First-principles data

Ti-doped tetragonal ZrO2 (P42/nmc) with 6.25% of the cation sites substituted, -3% biaxial strain relative to the polar phase's (001) plane, lowest-energy orientation for this phase, one Zr30Ti2O64 SQS cell | LDA (remark: not checked against measurements) | shortest lattice parameter of the pseudocubic cell 4.845 Å | intermediate pseudocubic lattice parameter 5.045 Å | length of the longest pseudocubic cell edge 5.166 Å
amorphous indium-gallium oxide (3:1 In:Ga), In atom (bonded to 6 O at 2.07 to 2.41 Å), sample 4, generated by quenching, no defect introduced | r2SCAN (remark: such values missed their lab check, which had only other elements; a learned potential made the glass) | ¹¹⁵In quadrupolar coupling constant C_Q -168 MHz | EFG tensor asymmetry 0.71
Ag at the Cu(111)/Ru(0001) coincidence interface, A = 0.72 nm² per solute, coincidence lattice of 13:12 surface meshes, azimuthal rotation 16.1°, Ru strained by -2.7% and -2.7% | RPBE (remark: the same calculation in r2SCAN missed its lab check; an idealized interface, with no sites tried inside the Ru; the conductor would break within itself first) | Rice-Wang change in work of separation per solute atom, solute on the Ru fracture surface (negative if embrittling) -0.39 eV
gas-phase dissociation WPhCl5⁺ → WCl5⁺ + Ph | ωB97M-V//ωB97X-D3(BJ) (remark: not checked against measurements) | energy of dissociation at 0 K 1.43 eV
clean W(110) surface, reaction Ta(NMe2)5 → Ta(NMe2)4* + NMe2* (Ta(NMe2)5 = pentakis(dimethylamido)tantalum) at a full inhibitor layer of bis(dimethylamino)dimethylsilane (bound by SiMe2(NMe2)2 → SiC4H12N* + C2H6N*; 1.3 per nm²), A = 1.48 nm², P = 10 Pa | transition-state theory on r2SCAN+rVV10 (remark: not checked against measurements; a product has no bond to the surface, and might desorb; the inhibitors move aside, over an unknown barrier; with estimated vibrations) | log k_b (base 10, backward reaction, s⁻¹) at 250 °C -5.8
CH2CH* → CH2* + CH* reaction on silicon-terminated IrSi(011) (axes b < a < c) | optB88-vdW//rev-vdW-DF2 (remark: the same calculation in rev-vdW-DF2 missed its lab check) | activation energy from the adsorbed reactant 1.51 eV
gaseous SnF4⁻, doublet, anion of: tin tetrafluoride | ωB97X-D3(BJ) | shortest Sn–F bond length (central atom to ligand) 1.952 Å | longest center-to-ligand Sn–F distance 2.018 Å | minimum bond angle θ(F–Sn–F) 95 deg | largest angle subtended at Sn by two F atoms 163 deg
hydrogenated amorphous silicon carbonitride (SiCN:H) with 39% H (modelled as Si36N22C28H54), reaction Si-H + H2 → Si-H + H2 of one molecule with one Si-H bond, at one 1.48 Å bond picked as typical, with the attacked Si bonded to 1 H, 1 N and 2 C, and the leaving H to 1 Si | PBE0-D3(BJ) on r2SCAN+rVV10 geometries (remark: barely checked against measurements; the glass is a bond-switching model; other bonds change too; probably about 0.2 eV too low, to judge by coupled cluster on molecules) | E(TS) − E(free molecule) − E(empty glass) 2.46 eV | activation energy relative to the molecule's lowest-energy state next to the bond 2.63 eV
amorphous Al2O3 with 7.2×10¹⁴ OH/cm², reaction O-H* + CoCp2 → O-Co(C5H5)* + CpH (CoCp2 = bis(cyclopentadienyl)cobalt), A = 1.11 nm², P = 10 Pa | transition-state theory on optB88-vdW//r2SCAN+rVV10 (remark: r2SCAN+rVV10 missed its lab check on sticking probabilities; a spin crossing wasn't calculated; one patch of a glass that a learned potential made; the slab has a lower form) | Arrhenius activation energy E_a with the adsorbed state as initial state, T = 250 °C 1.28 eV | log10 of the rate constant from the adsorbed state in s⁻¹ at 250 °C 0.3 | log k_b (base 10, backward reaction, s⁻¹) at 250 °C 10.3 | log10 γ (γ = reaction probability per collision) at 250 °C -10.9
amorphous gallium-zinc oxide (1:5 Ga:Zn), O atom (neighbours Zn at 1.90 Å (which has 4 O), Zn at 1.94 Å (5 O), Zn at 1.97 Å (4 O); 2.48 Å from the defect) at interstitial H (charge 0; as H on metal; nearest metals Zn at 1.7 Å, Zn at 1.8 Å, Zn at 2.4 Å, Zn at 2.7 Å and Zn at 3.4 Å) | HSE06 on r2SCAN geometries (remark: a learned potential made the glass; the structure isn't a minimum in HSE06; this form is never the stable one in HSE06) | l = 0 component of the spin population in the atom's PAW augmentation sphere 0.004 electrons | p contribution to the atom's net spin in its projector augmented-wave (PAW) sphere 0.156 electrons
Si-site S at the commensurate tetragonal WSi2(110)/TiN(111) heterointerface, Ti-terminated on the TiN side, one solute atom per 0.71 nm², with TiN strained 1.2% and 0.4% to fit a 4:9 surface-cell match at 0.2° rotation | r2SCAN (remark: this method missed its lab check; an idealized interface, with no sites tried inside the TiN; the conductor would break within itself first) | free-surface minus interface segregation energy per solute atom (Rice-Wang, negative = embrittling), with the solute on the TiN fracture surface -3.04 eV | change in ideal work of separation per unit area on solute segregation, solute remaining on the TiN surface -0.69 J/m²
gas-phase reaction GaH2(NiPr2) → GaH + HNiPr2 | transition-state theory on PBE0-D3(BJ) (remark: not checked against measurements) | log10 of the high-pressure-limit unimolecular rate constant k∞ in s⁻¹ at 200 °C -12.3 | log10 of the high-pressure-limit unimolecular rate constant k∞ in s⁻¹ at 300 °C -7.8 | log10 of the high-pressure-limit unimolecular rate constant k∞ in s⁻¹ at 400 °C -4.6